DFT results

With DFT-PBEsol, we obtain for InSb₂Te (space group P-1) (-1.5% biaxial strain in the (010) plane, other dimensions held) a lowest zone-centre optic mode frequency (negative when imaginary) of 35.09 cm-1. Calculations on Pb₂STe (space group R-3m) with DFT-HSE06 yield a calculated electronic band gap of 0.91 eV.